Calculated properties

TaNb3C4 (#187); PET-OMAD-S (machine-learned potential); lowest zone-center optical phonon frequency (negative if imaginary) 124.9 cm⁻¹
2H-SnS2 (P-3m1); r²SCAN+D3(BJ)-ATM; lowest zone-center optical phonon frequency (negative if imaginary) 208.6 cm⁻¹
gallium arsenide, +1.5% uniaxial strain along [110]; DFT (LDA); lowest zone-center optical phonon frequency (negative if imaginary) 268.2 cm⁻¹
alpha′-Ag3In (Pm-3m), +1% uniaxial strain along [001]; MACE-MPA-0 (machine-learned potential); lowest zone-center optical phonon frequency (negative if imaginary) 79.90 cm⁻¹
AgInSn2 (#12); PET-OMAD-S (machine-learned potential) (remark: doubtful); lowest zone-center optical phonon frequency (negative if imaginary) 21.31 cm⁻¹
Al8P3As5 (#6), -3.6% uniaxial strain along [001]; DFT-PBEsol; lowest zone-center optical phonon frequency (negative if imaginary) 57.75 cm⁻¹
tantalum phosphide (#187); PET-MAD-S 1.6 (machine-learned potential); lowest zone-center optical phonon frequency (negative if imaginary) 344.5 cm⁻¹
hexagonal nickel(II) sulfide, +1.2% biaxial strain in the (0001) plane; DFT-r2SCAN; lowest zone-center optical phonon frequency (negative if imaginary) 90.99 cm⁻¹
molybdenum disulfide, two-dimensional crystal, +1% uniaxial strain along a shortest lattice vector, other dimensions held; DFT (LDA); lowest zone-center optical phonon frequency (negative if imaginary) 288.0 cm⁻¹
Pt4Ni4Ge3Sn5 (Pm); MACE-MPA-0 (machine-learned potential); lowest zone-center optical phonon frequency (negative if imaginary) 22.35 cm⁻¹
NiAs-type PtSb (P63/mmc), -2% biaxial strain in the (11-20) plane; PET-OMAD-S (machine-learned potential); lowest zone-center optical phonon frequency (negative if imaginary) 40.33 cm⁻¹
YLuO3 (#156), -3% biaxial strain in the (0001) plane; DFT-PBE; lowest zone-center optical phonon frequency (negative if imaginary) 114.1 cm⁻¹; mean clamped-ion dielectric constant 4.464; mean long-wavelength refractive index 2.113; birefringence (n_e − n_o) -0.076
ScAlSi2O7 (#5); DFT-PBE; lowest zone-center optical phonon frequency (negative if imaginary) 110.0 cm⁻¹
B5N3As2 (#44); GFN1-xTB (tight binding); lowest zone-center optical phonon frequency (negative if imaginary) 185.6 cm⁻¹
BiSbSeTe2, two-dimensional crystal; PET-OMat-S (machine-learned potential); lowest zone-center optical phonon frequency (negative if imaginary) 39.22 cm⁻¹
SnSi5 (P-3m1), on the lattice of GeSi5; PET-OMAD-S (machine-learned potential); lowest zone-center optical phonon frequency (negative if imaginary) 29.61 cm⁻¹
lead hafnate (#221), on the lattice of PbTiO3; DFT-PBE (remark: doubtful); lowest zone-center optical phonon frequency (negative if imaginary) -133.5 cm⁻¹
Mg2SSe (#115), +2.4% biaxial strain in the (001) plane; DFT-PBE; lowest zone-center optical phonon frequency (negative if imaginary) 108.6 cm⁻¹; mean clamped-ion dielectric constant 4.362; mean long-wavelength refractive index 2.089; birefringence (n_e − n_o) -0.005
Au2ClBr (#156); SevenNet-l3i5 (machine-learned potential) (remark: doubtful: it relaxed to a cell whose proportions differ from the given one's by over 8%); lowest zone-center optical phonon frequency (negative if imaginary) -75.82 cm⁻¹
RbKSn2O3 (R-3m), +1% biaxial strain in the (0001) plane, other dimensions held; DFT-PBE; lowest zone-center optical phonon frequency (negative if imaginary) -47.04 cm⁻¹
Mg2PdZn (#123), +0.5% uniaxial strain along [001]; DFT-PBEsol; lowest zone-center optical phonon frequency (negative if imaginary) 98.05 cm⁻¹
AlB2-type scandium diboride; DFT (LDA); lowest zone-center optical phonon frequency (negative if imaginary) 435.1 cm⁻¹
lead tetrafluoride (#139), at 8 GPa; PBE+D3(BJ); lowest zone-center optical phonon frequency (negative if imaginary) 75.75 cm⁻¹; mean clamped-ion dielectric constant 3.356; mean long-wavelength refractive index 1.832
YLuSi2O7 (C2/m); MACE-MPA-0 (machine-learned potential); lowest zone-center optical phonon frequency (negative if imaginary) 62.35 cm⁻¹